Computed values

compound & system & method & remark & result \\
\hline
clean ruthenium (0001) surface & reaction [C2H5S]* + Ru(EtCp)2 → EtCp* + [C2H5S]Ru(EtCp) (Ru(EtCp)2 = bis(ethylcyclopentadienyl)ruthenium) at a full inhibitor layer of ethanethiol (bound by EtSH → C2H5S* + ½ H2; 6.3 per nm²), 1.57 nm² cell & optB88-vdW//r2SCAN+rVV10 & not checked against measurements; a structure isn't fully relaxed; an inhibitor lifts off the surface, over an unknown barrier; from a constrained structure, not a true saddle & apparent activation energy relative to the separated reactants 4.74 eV; activation barrier from the adsorbed state 5.61 eV \\
amorphous GeSe2 & reaction Se-Se + HF → Se-F + H-Se of one molecule with one Se-Se bond, mean over 2 typical bonds & r2SCAN on r2SCAN+rVV10 geometries & barely checked against measurements; a learned potential made the glass; probably about 0.2 eV too low, to judge by coupled cluster on molecules; many such bonds gave no path; at some sites the attacked bond doesn't fully break; at some sites a higher saddle may lie on the way & TS energy (relative to the isolated molecule and bare glass) 1.98 eV; reaction barrier measured from the molecule's most stable state beside the bond 2.26 eV \\